Task: estimate the r²SCAN result for Ir2MnV (#123) (remark: doubtful).
Answer: mean density of states in a window of roughly ±0.2 eV centred on EF 0.846 states/eV per atom, avg. Fermi velocity vF 3.785 10⁵ m/s, spin polarization around the Fermi energy -44.75 % and maximum site-projected spin moment 3.207 μ_B